Calculated properties

PBE gives Ge<sub>Si</sub> (next to 2 Mo, 4 Pt and 2 Si) in MoPt<sub>2</sub>Si<sub>3</sub> in Pmc2<sub>1</sub> (1/12 substitution) (remark: doubtful: it includes the strain energy of another functional's geometry) a substitution energy of 0.62 eV.
rSCAN predicts that As<sub>Sn</sub> in SnSi<sub>5</sub> in P3m1 (1/4 substitution) (remark: doubtful: it includes the strain energy of another functional's geometry) has a substitution energy of -0.07 eV.
PBE+D3 gives Ga<sub>Si</sub> (site 2 of 2) in Si<sub>3</sub>GeO<sub>8</sub> in Cmmm (1/6 substitution) (remark: doubtful: it includes the strain energy of another functional's geometry) a substitution energy of 4.13 eV.
r2SCAN gives Nb<sub>Ti</sub> in Ba<sub>2</sub>SnTiO<sub>6</sub> in Fm-3m (1/4 substitution) a substitution energy of 2.15 eV.
PBEsol gives Re<sub>W</sub> in D019 WIr<sub>3</sub> (1/6 substitution) a substitution energy of 0.95 eV.
PBE predicts that S<sub>P</sub> in hexagonal Li<sub>3</sub>P in P6<sub>3</sub>/mmc (1/6 substitution) (remark: doubtful) has a substitution energy of -0.41 eV.
PBE gives Ni substituting for P in rock-salt SnP in Fm-3m (1 in 16) (remark: doubtful: it includes the strain energy of another functional's geometry) a substitution energy of 0.38 eV.
PBE gives Te<sub>Cl</sub> in monoclinic KO<sub>3</sub>Cl in P2<sub>1</sub>/m (1/8 substitution) (remark: doubtful: it includes the strain energy of another functional's geometry) a substitution energy of -0.65 eV.
PET-OMAD-S (machine-learned potential) gives Si<sub>As</sub> in In<sub>2</sub>AsP in P-4m2 (1/8 substitution) a substitution energy of 1.34 eV.
PBE predicts that Mn substituting for Ti (next to 3 S and 3 Se) in Ti3SeS2 in P-6m2 (1 in 12) has a substitution energy of 2.12 eV.
PBE predicts that As<sub>Ge</sub> (site 2 of 2) in G-phase Hf<sub>6</sub>Ni<sub>16</sub>Ge<sub>7</sub> (1/7 substitution) (remark: doubtful: it includes the strain energy of another functional's geometry) has a substitution energy of 0.00 eV.
PBE gives Nb<sub>Zr</sub> in HfZr in P-6m2 (+2% biaxial strain in the (0001) plane, 1/18 doping) (remark: doubtful: it includes the strain energy of another functional's geometry) a substitution energy of 0.56 eV.
r2SCAN predicts that Ta<sub>Hf</sub> in HfTi<sub>4</sub>N<sub>5</sub> in R-3m (1/4 substitution) (remark: doubtful) has a substitution energy of 1.46 eV.
PET-OMat-S (machine-learned potential) gives In<sub>W</sub> in TaWSe<sub>4</sub> in P-6m2 (1/4 substitution) (remark: doubtful: it includes the strain energy of another functional's geometry) a substitution energy of 3.07 eV.
PET-MAD-S 1.6 (machine-learned potential) gives In substituting for Zn (site 2 of 2) in HgZnSe2 in P3m1 (1 in 8) a substitution energy of 0.29 eV.
PBEsol predicts that Ga<sub>Sb</sub> in Nb<sub>6</sub>BiSb in Pm-3 (1/4 substitution) has a substitution energy of 0.78 eV.
LDA predicts that Te<sub>Sb</sub> (site 3 of 5) in Ga<sub>3</sub>Al<sub>3</sub>AsSb<sub>5</sub> in P1 (1/10 substitution) (remark: doubtful) has a substitution energy of 0.02 eV.
MACE-MPA-0 (machine-learned potential) predicts that I substituting for Br in YBi2O4Br in P4/mmm (1 in 4) has a substitution energy of 0.62 eV.
LDA predicts that Br<sub>S</sub> (3-fold site) in a sheet of Bi<sub>2</sub>S<sub>3</sub> (1/18 substitution) (remark: doubtful: it includes the strain energy of another functional's geometry) has a substitution energy of -0.38 eV.
r2SCAN gives Sb<sub>Ge</sub> in Ca<sub>3</sub>GeO in Imma (1/6 substitution) a substitution energy of -0.54 eV.
PET-OMat-S (machine-learned potential) gives Zr<sub>Bi</sub> (site 2 of 2) in a sheet of Bi<sub>2</sub>InSbS<sub>2</sub>Te<sub>4</sub> (1/4 substitution) a substitution energy of -2.28 eV.
r2SCAN+SOC predicts that Zr<sub>Ta</sub> in Ta<sub>2</sub>NbN<sub>3</sub> in R32 (1/8 substitution) (remark: doubtful: it includes the strain energy of another functional's geometry) has a substitution energy of -0.20 eV.
PBE+D3 gives Pb<sub>Sb</sub> in pyrargyrite Ag<sub>3</sub>SbS<sub>3</sub> in R3c (1/4 substitution) (remark: doubtful: it includes the strain energy of another functional's geometry) a substitution energy of -0.03 eV.
LAK predicts that Fe<sub>Mo</sub> in TaWMo<sub>2</sub> in Fm-3m (1/16 substitution) (remark: doubtful: it includes the strain energy of another functional's geometry) has a substitution energy of 1.37 eV.